First-principles data

formula	space group	case	measured	method	remark	result
benzene adsorbed on amorphous Al2O3 with 7.2 OH per nm²	-	adsorbed as the whole molecule, 0.90 per square nanometre	-	r2SCAN+rVV10	one small patch, and a learned potential made the glass; the surface is metastable, as it has a lower form	Bader net charge on the adsorbed molecule or its fragments 0.03 e; adsorption-induced vacuum level shift -0.08 eV
Si₂₈B₂₄N₅₄C₈H₁₀ model of amorphous SiBCN with 8 at.% hydrogen	-	one He atom, at the bottleneck window of one cell, a ring made up of 5 Si, 2 B and 7 N, centered 1.64 Å from the nearest atom of the guest-free glass, shortest contact r(He···H) = 1.75 Å	-	r2SCAN on r2SCAN+rVV10 geometries	not checked against measurements; the glass is a bond-switching model	energy barrier for permeation from the gas phase to the highest saddle point on the most favourable path through the glass 0.31 eV; Ea for diffusion (highest transition state on the easiest route through the glass vs. the most stable site) 0.31 eV
Σ5 (001) twist grain boundary in CsCl-type RuAl	-	-	-	r²SCAN	not checked against measurements; a lower structure may exist	ideal work of separation referenced to relaxed pristine surfaces 3.93 J m-2
Pt(111) with one Pt atom 4.6 Å below the surface replaced by O	-	O displaced from the lattice site after relaxation	-	RPBE on rescaled rev-vdW-DF2 geometries	the same calculation in rev-vdW-DF2 missed its lab check on pure metals	substitutional formation energy E_f (μ_O from gaseous H₂O minus H₂, μ_Pt from bulk solid Pt) 3.60 eV
m-ZrO₂	-	Zr-site Nb (NbZr), charge state +1	-	r²SCAN	such values missed their lab check, which had only other elements	ΔEB(Zr 3d) w.r.t. perfect bulk (initial-state approx., 1 atom, 3.3 Å from defect center) 0.23 eV; initial-state chemical shift of the Zr 3d binding energy with respect to the defect-free host, averaged over 2 atoms located 3.4 Å from the center of the defect 0.22 eV; initial-state chemical shift of the Zr 3d binding energy with respect to the defect-free host, averaged over 3 atoms located 3.5 Å from the center of the defect 0.15 eV; ΔEB(Zr 3d) w.r.t. perfect bulk (initial-state approx., 1 atom, 3.6 Å from defect center) 0.17 eV; initial-state chemical shift of the Zr 3d binding energy with respect to the defect-free host, averaged over 2 atoms located 3.9 Å from the center of the defect 0.27 eV
CH2NH2 adsorbed on Si-terminated MnP-type RhSi(011) (axes b < a < c)	-	-	-	rev-vdW-DF2	-	smallest bond length between C of the adsorbate and Si of the surface 1.93 angstrom; smallest bond length between N of the adsorbate and Rh of the surface 2.29 angstrom; C-H bond length of the adsorbed species 1.10 angstrom; C-N bond length of the adsorbed species 1.49 angstrom; N-H bond length of the adsorbed species 1.02 angstrom
a free-standing (100) film of 6 cation layers cut from β (C2/m) Ga2O3	-	indexed on a 12.2 × 3.0 × 5.8 Å cell, 2×1 cell, with 2 HF taken up on each face per 35 Å² cell	-	r2SCAN+rVV10	not checked against measurements	mean F–cation distance for F atoms bonded to 1 cation at the surface 1.85 angstrom; average Bader charge of surface F bonded to 1 cation -0.76 e; mean d(M–F_3c) at the surface 2.17 angstrom; avg. Bader charge of surface F (CN = 3) -0.79 e; mean d(M–O_3c) at the surface 1.90 angstrom; avg. Bader charge of surface O (CN = 3) -1.29 e
the gas-phase dissociative ionization e⁻ + SnCl2(C2H4) → SnCl2⁺ + C2H4 + 2 e⁻	-	-	-	B2GP-PLYP-D3(BJ)//ωB97X-D3(BJ)	not checked against measurements	thermochemical threshold at 0 K 10.34 eV
silicon (100)-(2×1) with a single fluorine on each dimer atom	-	etch step (*Si)2(*SiF)SiF → the surface without it + SiF2(g) (SiF2 leaving, with its neighbour's F), surface area of 1.18 nm² per cell	-	rev-vdW-DF2//r2SCAN+rVV10	r2SCAN+rVV10 missed its lab check on barriers; for the first to leave a perfect terrace; the products lie above the transition state; the saddle covers only part of the step	kinetic barrier 1.83 eV
CHC/δ-Ni₂Si(100), Ni-terminated surface (lattice constants c > a > b)	-	in-plane cell area 1.05 nm²	-	r2SCAN+rVV10//rev-vdW-DF2	not checked against measurements; the surface itself rearranges	E_f per adsorbate at 8.6 nm⁻² (average, referenced to CH₄(g) and H₂(g)) 3.89 eV
a free-standing (111) film of 8 cation layers cut from cubic P-43m HfO2	-	bare, held to its symmetry	-	r2SCAN+rVV10	not checked against measurements; keeps its phase only while its symmetry is held	average Bader charge on the cations of cation plane 1, counting from the surface of higher vacuum energy 2.67 e; average Bader charge on the cations of cation plane 2, counting from the surface of higher vacuum energy 2.69 e; average Bader charge on the cations of cation plane 3, counting from the surface of higher vacuum energy 2.69 e; average Bader charge on the cations of cation plane 4, counting from the surface of higher vacuum energy 2.69 e; average Bader charge on the cations of cation plane 5, counting from the surface of higher vacuum energy 2.69 e; average Bader charge on the cations of cation plane 6, counting from the surface of higher vacuum energy 2.69 e
gaseous CF3COF⁻	-	doublet, anion of: trifluoroacetyl fluoride	-	ωB97X-D3(BJ)	-	zero-point energy 0.638 eV; min. harmonic vib. freq. 78 cm-1; maximum harmonic vibrational wavenumber 1596 cm-1
antipolar orthorhombic (Pbca) HfO2 with Al on 12.5% of the cation sites and compensating vacancies on 3.12% of the O sites, with the dopants clustered on neighbouring sites	-	Hf₂₈Al₄O₆₂ cell at its equilibrium lattice parameters	-	GGA-PBEsol	not checked against measurements	smallest pseudocubic lattice constant 4.950 angstrom; intermediate-length cell edge in the pseudocubic setting 4.984 angstrom; maximum pseudocubic lattice parameter 5.187 angstrom
(0001) surface of β-Si₃N₄ bearing 6.0 NH₂ and 6.0 NH per square nanometer	-	band of the bend of NH bonded to two Si (the higher in wavenumber of 2 such; one mode per cell) at the reacting site before the step N-H* + Hf(NEtMe)4 → N-Hf(NEtMe)3* + HNEtMe, in-plane cell area of 1.5 nm²	-	GGA-PBEsol	such values missed their lab check in r2SCAN+rVV10	harmonic vibrational frequency 1195 cm-1
hexagonal NbSi₂(101̄0) slab	P6₄22, No. 181	outer planes as cut: Si/Nb2/Si/Si2 at depths of 0.0/0.8/1.5/2.2 Å	NbSi2 (P6222): work function 4.34 eV	RPBE//rev-vdW-DF2	not checked against measurements	workfunction 4.08 eV
cubic LiAl	Fd3̄m, No. 227	substitutional Li on the Al sublattice paired with a single Al vacancy	-	PBEsol + transition-state theory with r2SCAN vibrations	the same calculation in r2SCAN missed its lab check on diffusion in compounds; its lowest form is Li vacancy plus 2 × Li on Al's site	log10 of the defect diffusion coefficient in cm²/s at 300 °C -12.2
solid Al2(dmap)2(Me)4	-	disordered molecular solid treated as ordered, P21/c symmetry, primitive cell of 4 formula units, packing assumed from the corresponding indium compound	-	rev-vdW-DF2	-	mean distance between bonded aluminum and oxygen atoms 1.917 angstrom; mean distance between bonded aluminum and carbon atoms 1.996 angstrom; mean distance between bonded aluminum and nitrogen atoms 2.372 angstrom; shortest intermolecular d(H···H) 2.11 angstrom; nearest C–H distance between neighboring molecules 2.70 angstrom; shortest intermolecular d(C···C) 3.73 angstrom
the aqueous cleavage of the Si-Br bond of SiH3-Br by OH⁻	-	3 further explicit waters, etchant at 1 mol/L, direct path with no adduct	-	PBE0-D3(BJ)/SMD//B3LYP-D4	this method missed its lab check; rough, as its top isn't a saddle	largest free energy barrier at 25 °C measured from the reactants or any preceding minimum 31.4 kJ/mol; common logarithm of the transition-state theory (TST) rate per bond per second in 1 molar etchant at 25 °C 7.3
one Ir atom on free-standing monolayer 1H-MoTe2 with one Te vacancy in the upper face	-	-	-	r2SCAN+rVV10	this method missed its lab check	E_ads at the most favorable site, referenced to the isolated atom, positive for binding 6.66 eV; ETS (through-sheet penetration, free atom = 0) -3.48 eV; lowest-energy-site energy with respect to bulk iridium 0.92 eV; transition-state energy for passing through the sheet, relative to bulk Ir 4.11 eV; energy change from an adatom on the pristine sheet to the most stable site -3.21 eV; transition-state energy for passing through the sheet, relative to an adatom on the pristine sheet -0.03 eV
clean Cu(111)	-	reaction RuO4 → RuO4* (between the inhibitors) at a full inhibitor layer of 1-hexyne (bound by BuCCH → C6H9* + ½ H2; 6.1 per nm²), lateral cell area 1.48 nm², under 10 Pa of gas	-	transition-state theory on r2SCAN+rVV10	not checked against measurements; each molecule is taken to wait as the bound ion; from a constrained structure, not a true saddle; the adsorbed precursor is ionized, so this holds only at about one per cell; the inhibitors move aside, over an unknown barrier; the top may be a constrained point on the way into the layer; with estimated vibrations	log10(r_net / s⁻¹) per site at 150 °C, competing reactions neglected -1.0; log10(r_net / s⁻¹) per site at 250 °C, competing reactions neglected -0.2; log10(r_net / s⁻¹) per site at 350 °C, competing reactions neglected 0.0
the reaction AlF2* → AlF* + F* on Ir(111)	-	-	-	harmonic transition-state theory on r2SCAN+rVV10//rev-vdW-DF2	the same calculation in rev-vdW-DF2 missed its lab check on barriers	200 °C forward rate constant, log10(k/s⁻¹) -1.5; 300 °C forward rate constant, log10(k/s⁻¹) 1.0; 400 °C forward rate constant, log10(k/s⁻¹) 2.7; log10 of the reverse rate constant in s⁻¹ at 300 °C, per site at unit coverages 10.6
isolated Fe⁰–Sn⁰ atom pair	-	μ < 0 if Sn is δ−, lowest-energy electronic solution found	-	scalar-relativistic r2SCAN	-	dipole moment at R = 1.3 Å -1.28 D; dipole moment at R = 1.4 Å 0.52 D; dipole moment at R = 1.5 Å 0.30 D; dipole moment at R = 1.6 Å 0.03 D; dipole moment at R = 1.8 Å -1.00 D; dipole moment at R = 2 Å -1.25 D
clean Mo(110)	-	ordered monolayer of the carboxylic acid C12H24O3 (R-COOH → RCOO* + ½ H2, R = 11-hydroxyundecyl)	-	rev-vdW-DF2	not checked against measurements; a small difference, which magnifies errors; at one density or more, a carboxylate has bent over, and binds through its carbon too	incremental reaction energy per added molecule (3.58 → 4.09 nm⁻², negative if exothermic) -2.6 eV; incremental reaction energy per added molecule (4.09 → 4.77 nm⁻², negative if exothermic) -2.6 eV
amorphous-state GaF₃	-	reaction Ga* + F* + Hacac(g) → Ga(acac)* + HF(g) at a top Ga atom (originally bonded to 5 F), surface area of 1.39 nm² per cell	-	rev-vdW-DF2//r2SCAN+rVV10	not checked against measurements; one site of one small amorphous model	ligand uptake energy (negative = exothermic) -0.84 eV